Formula  Symmetry  Case  Functional  Anion-site hydrogen adsorption energy ΔE_ads [eV]
(001) Fe₅MgO₉ surface  No. 2  on: anion  r2SCAN+U  -1.81